DFT results

| compound | symmetry | case | functional | remark | result |
|---|---|---|---|---|---|
| neutral Br atom interacting with a neutral Tc atom in vacuum | - | lowest state found, E(AB) − E(A) − E(B) | scalar-relativistic r2SCAN | not checked against measurements; r2SCAN's free Tc atom has a configuration that isn't the lowest in CCSD(T) | V(r = 1.6 Å) 10.30 eV; V(r = 1.8 Å) 1.716 eV; V(r = 2 Å) -1.847 eV; V(r = 2.2 Å) -3.097 eV |
| N,N'-dimethylacetamidinate (Me-amd) dissociation Al(Me-amd)(C2H5)* → Al(C2H5)* + Me-amd* on Al/Sc-terminated Al3Sc(111) | - | Me-amd: N,N'-dimethylacetamidinate | harmonic transition-state theory on RPBE//rev-vdW-DF2 | DFT didn't follow the whole path | log10(k1/s⁻¹), forward step, T = 200 °C 7.4; log10(k1/s⁻¹), forward step, T = 300 °C 8.2; log10(k1/s⁻¹), forward step, T = 400 °C 8.8; log10 of the site-normalized backward rate constant in s⁻¹ at unit coverages, 300 °C 12.1 |
| 3C-silicon carbide | #216 | interstitial arsenic (As_{i}), q = +5, n_def = 1 × 10²⁰ cm⁻³, no scattering by free carriers | PBEsol (partly with r2SCAN force constants) + T-matrix and Boltzmann transport | the same calculation in r2SCAN missed its lab check on dopants that give free carriers; the defect's scattering is probably a little low; may not be converged in the phonon mesh | lattice thermal conductivity κL at room temperature for a boundary mean free path of 20 nm 21.9 W/(m·K); lattice thermal conductivity κL at room temperature for a boundary mean free path of 100 nm 38.8 W/(m·K); lattice thermal conductivity κL at room temperature for a boundary mean free path of 1000 nm 62.7 W/(m·K) |
| surface decomposition of CH3F* to CH3* + F* on the Si termination of NbSi2(10-12) | - | - | harmonic transition-state theory on RPBE//rev-vdW-DF2 | a structure isn't fully relaxed | log10 of the site-normalized backward rate constant in s⁻¹ at unit coverages, 300 °C -9.2; log10 of the reaction probability per incident gas molecule at 300 °C -9.5 |
| CH3Cl on the Si/Ti-terminated C54 TiSi2(131) surface (a < b < c setting) | - | - | r2SCAN+rVV10//rev-vdW-DF2 | the same calculation in rev-vdW-DF2 missed its lab check | adsorption energy E_ads (negative = bound) -1.01 eV; reaction energy to form it from the gases CH4, HCl and H2 -0.07 eV |
| slab model of the orthorhombic Pca21 ZrO2 (011) surface (free-standing, 3 cation layers) | - | bare slab, polar direction along c, face labels follow the polarization of the bulk-truncated structure | HSE06 on r2SCAN+rVV10 geometries | not checked against measurements; the film left that phase as it relaxed, and what it became depends on the search; the k-mesh can miss a band edge | ionization energy (IE) of the surface toward which the polarization points 6.87 eV; ionization energy of the negative polar surface 8.31 eV; Eea (positively polarised face) 1.81 eV; electron affinity (EA) on the face with negative polarisation charge 3.25 eV; theoretical bandgap energy (counting any surface states) 5.06 eV |
| amorphous InGaZnO4 quenched at 270 K/ps | - | O atom (bonded to 2 In and 1 Ga; 1.85 Å from the defect) at an O vacancy holding two H (charge +2; as one H on metal and a hydroxyl; the missing O was bonded to 2 In and 2 Ga; nearest metals Ga at 1.8 Å, In at 2.0 Å, Ga at 2.4 Å, In at 2.6 Å and In at 3.7 Å) | HSE06 on r2SCAN geometries | such values missed their lab check; a learned potential made the glass | ¹⁷O quadrupolar coupling constant C_Q 3.75 MHz |
| amorphous multicomponent oxide with In, Ga and Zn cations in a mole ratio of 4:2:3 | - | O atom (bonded to 2 Ga and 1 Zn; to 2 Ga and 2 Zn without the defect; 2.44 Å from the defect) at an O vacancy holding one H (charge -1; as H on metal; the missing O was bonded to 1 In, 1 Ga and 2 Zn; nearest metals Zn at 1.6 Å, In at 2.0 Å, In at 2.2 Å, Zn at 2.3 Å and Ga at 3.0 Å) | r²SCAN | such values missed their lab check; a learned potential made the glass; it may ionize in a larger cell; metals trap two of the electrons, and in HSE06 such forms are almost never as stable as charge +1 | ¹⁷O quadrupolar coupling constant C_Q 4.77 MHz; EFG asymmetry parameter η 0.43 |
| m-hafnium dioxide | - | interstitial gold (Au_{i}), total magnetic moment 1 μB for q = +2 and 0 μB for q = +1 | HISS | one charge is never the lowest (negative U); the host also self-traps holes; such values missed their lab check | classical (Franck-Condon) emission energy for radiative hole capture at charge +1 0.76 eV; Franck-Condon photoionization energy for hole release from charge +2 4.60 eV |
| amorphous Si3N4, surface groups: 4.3 NH2/nm² + 4.3 NH/nm² | - | reaction [C2H3O2]* + Ru(cymene)(chd) → [C2H3O2]Ru(cymene)* + chd (Ru(cymene)(chd) = (1,3-cyclohexadiene)(p-cymene)ruthenium) at a full inhibitor layer of acetic acid (bound by AcOH + NH2* → C2H3O2* + NH3; 4.3 per nm²), less one molecule per cell,, lateral cell area 1.16 nm², under 10 Pa of gas | transition-state theory on HSE06-D3(BJ)//r2SCAN+rVV10 | not checked against measurements; from a constrained structure, not a true saddle; its edge-sharing tetrahedra may be unusually reactive; one patch of a glass that a learned potential made; the slab has a lower form; the true top may be higher; with estimated vibrations | base-10 logarithm of the per-site net rate in s⁻¹ at 150 °C, assuming no competing reactions -28.8; base-10 logarithm of the per-site net rate in s⁻¹ at 250 °C, assuming no competing reactions -23.5; base-10 logarithm of the per-site net rate in s⁻¹ at 350 °C, assuming no competing reactions -19.8 |
| gas-phase reaction Te(OiPr)2 → TeH(OiPr) + Me2CO | - | - | transition-state theory on ωB97M-V//PBE0-D3(BJ) | not checked against measurements | log10 of the high-pressure-limit unimolecular rate constant k∞ in s⁻¹ at 200 °C -6.9; log10 of the high-pressure-limit unimolecular rate constant k∞ in s⁻¹ at 300 °C -3.3; log10 of the high-pressure-limit unimolecular rate constant k∞ in s⁻¹ at 400 °C -0.8 |
| amorphous SiO2 surface model (OH coverage = 4.1 nm⁻²) | - | band of the N-C stretch of CH3 bonded to N (mixed with the C-C stretch of CH3 bonded to C; the 3rd highest in wavenumber of 3 such; 2 modes per cell) at the reacting site after the step O-H* + Hf(NEtMe)4 → O-Hf(NEtMe)3* + HNEtMe, 1.5 nm² surface cell | r2SCAN+rVV10 | one small patch, and a learned potential made the glass; the product may have lower forms | mean bond length ⟨r⟩ of the stretching bonds 1.465 angstrom; Cartesian force constant of the bonded pair projected onto the bond axis 18.7 eV/Å²; fraction of the band's vibrational character from the assigned motion 19 % |
| neutral Tc atom interacting with a neutral Pd atom in vacuum | - | lowest state found, E(AB) − E(A) − E(B) | scalar-relativistic PBE0 | not checked against measurements | V(r = 0.7 Å) 949.8 eV; V(r = 0.8 Å) 549.1 eV; V(r = 0.9 Å) 322.4 eV; V(r = 1 Å) 194.1 eV; V(r = 1.1 Å) 118.5 eV; V(r = 1.2 Å) 72.62 eV |
| wurtzite-type GaN with lanthanum substituted on 33.3% of the cation sites | - | film orientation (0001), -3% biaxial strain, Ga32La16N48 simulation cell, one quasi-random structure | r2SCAN+rVV10 | - | mean basal-plane Born effective charge of Ga (⊥ c) 2.69 e; mean Born dynamical charge of Ga along [0001] or [001] (c axis) 2.82 e; mean basal-plane Born effective charge of La (⊥ c) 3.90 e; mean Born dynamical charge of La along [0001] or [001] (c axis) 4.16 e; mean basal-plane Born effective charge of N (⊥ c) -3.09 e; mean Born dynamical charge of N along [0001] or [001] (c axis) -3.27 e |
| (111)-oriented silicon in which every top surface atom carries one H atom | - | etch step (*Si)GeCl3 + H2O(g) → *SiH + GeCl3(OH)(g) (H2O breaking the last Ge-Si back bond), cell area 1.15 nm² | transition-state theory on HSE06-D3(BJ)//r2SCAN+rVV10 with a CCSD(T) cluster correction | r2SCAN+rVV10 missed its lab check on barriers | log10 of the forward rate per vacant site (s⁻¹) from the gas at a reactant partial pressure of 1 Torr and 25 °C -39.1; log10 of the forward rate per vacant site (s⁻¹) from the gas at a reactant partial pressure of 1 Torr and 250 °C -21.1; log10 of the forward rate per vacant site (s⁻¹) from the gas at a reactant partial pressure of 1 Torr and 600 °C -11.4; log base 10 of the per-second reaction rate constant of the adsorbed species at 25 °C -33.1; log base 10 of the per-second reaction rate constant of the adsorbed species at 250 °C -14.1 |
| gas-phase reaction AuCl(C2H4) → AuCl + C2H4 | - | - | PBE0-D3(BJ) | - | interatomic distance from gold to the carbon atom of the leaving ligand in the reactant 2.140 angstrom; summed Wiberg-Mayer bond order to the departing ligand 0.83; sum of Bader atomic charges over the leaving ligand in the reactant 0.16 e; electronic dissociation energy to frozen fragments 230 kJ mol⁻¹ |
| dangling bond on twofold Al-coordinated O with H added near the interface between amorphous Al2O3 and a MoS2 monolayer | - | 1.2 angstroms inside the Al2O3 (amorphous) from interface 1 | HSE06+D3(BJ) | one site in one model; the defect moves or rebonds away from this site; includes a wider rearrangement of the stack; its depth differs with its charge; a lower structure may be missing; not checked against measurements | binding energy (positive if bound) relative to a free H atom (Fermi level at the VBM of monolayer MoS2) 4.31 eV |
| electron-induced loss of a singly charged oxygen cation from gas-phase FeOCl2 leaving neutral FeCl2 and 2 free electrons | - | - | CCSD(T)//ωB97X-D3(BJ) | not checked against measurements; a large triples correction | thermochemical threshold Eth(0 K) 15.92 eV |
| fluorinated β-Ga2O3(010), with 11.6 F per nm² | - | reaction Ga* + 3 F* + 2 HCl(g) → Ga vacancy + GaFCl2(g) + 2 HF(g) at a top Ga atom (originally bonded to 3 F and 2 O), 1.37 nm² cell | RPBE//r2SCAN+rVV10 | r2SCAN+rVV10 missed its lab check on which materials etch; the surface is metastable, as it has a lower form | overall reaction energy per atom removed 1.45 eV |
| organosilicate glass (SiCOH) with two methyl groups to three Si (modelled as Si27C18O45H54) | - | one N2 molecule, at one cell's lowest site, centred 2.66 Å from the nearest atom of the undisturbed glass, closest contact N to H 2.67 Å | r2SCAN+rVV10 | not checked against measurements; the glass is a bond-switching model | solution energy (relative to the free gas, negative if bound) -0.18 eV; zero-point vibrational energy (ZPVE) correction to the solution energy 0.03 eV |
| amorphous multicomponent oxide with In, Ga and Zn cations in a mole ratio of 5:1:6 | - | Zn atom (neighbours O at 1.90, 2.01, 2.02 and 2.05 Å; H at 1.71 Å; nearest metal Zn at 2.88 Å; 1.71 Å from the defect) at an O vacancy holding two H (charge +1; as two H on metals; the missing O was bonded to 2 In and 1 Ga; nearest metals Ga at 1.7 Å, In at 2.1 Å, Zn at 3.1 Å, In at 3.3 Å and Zn at 3.3 Å) | r²SCAN | a learned potential made the glass; the structure isn't a minimum in HSE06; this form is never the stable one in HSE06 | s contribution to the local spin moment in the PAW sphere -0.014 electrons; p component of the local spin magnetization in the PAW sphere 0.006 electrons; d-orbital spin population in the atom's PAW sphere 0.095 electrons |
| the gas-phase dissociative ionization e⁻ + InMe(NMe2)2 → InMe(NMe2)⁺ + NMe2 + 2 e⁻ | - | - | r2SCAN-D4//ωB97X-D3(BJ) | not checked against measurements | thermochemical threshold Eth(0 K) 8.35 eV |
| the reaction RhCp(CO)2* → Rh(CO)2* + (Cp)* on Rh(111) | - | - | harmonic transition-state theory on RPBE//rev-vdW-DF2 | it probably has a faster way to split; DFT didn't follow the whole path | log10(k1/s⁻¹), forward step, T = 200 °C 6.4; log10(k1/s⁻¹), forward step, T = 300 °C 7.4; log10(k1/s⁻¹), forward step, T = 400 °C 8.2; log10 of the site-normalized backward rate constant in s⁻¹ at unit coverages, 300 °C 6.1; log10 of the reaction probability per incident gas molecule at 300 °C 0.0 |
| reaction Ni(tmeda)Cl* + AlH3Cl* → NiH(tmeda)Cl* + AlH2Cl* on Al/Ni-terminated NiAl(110) | - | tmeda: tetramethylethylenediamine | r2SCAN+rVV10//rev-vdW-DF2 | the same calculation in rev-vdW-DF2 missed its lab check; the path may rise further; only an estimate, as no saddle converged; further bonds break past the saddle | activation energy Ea (reference: reactants adsorbed separately) 2.41 eV |